Simulation summary

Calculations on LaSc5Zn4 in P4/mmm, tetragonal with vdW-DF3-opt2 yield a density of states within about 0.2 eV of the Fermi energy of 1.086 states/eV per atom.